DFT results

crystal & symmetry & system & method & result \\
\hline
Cl$_{7}$Ga$_{2}$In & Pna2$_{1}$ & (001) facet, terminated by Cl over Cl, from the bulk band edges & r²SCAN+rVV10 & EA 3.63 eV \\
perovskite GaO$_{3}$Y & - & Y$_{\mathrm{Ga}}$ defect & r²SCAN with HSE06 band edges & (1+/0) donor level above the valence band 0.81 eV; (1+/0) donor level below the conduction band 5.00 eV \\
F$_{4}$ORe & C2/c & (100) facet, terminated by a half layer of F over F, 2 F, Re, OF, Re and OF, from the bulk band edges & r²SCAN+rVV10 & EA 5.86 eV \\
bixbyite In2O3 & Ia-3 & interstitial O & PBE0 & metastable (1-/2-) double acceptor level above the valence band 2.41 eV \\